formula, symmetry, theory, remark, energy of mixing from KVF2Cl2 and KVH2Cl2 in the P4/mmm structure [meV/atom]
K2V2H3FCl4, Fmmm, N12, doubtful: it includes the strain energy of another functional's geometry, 3.310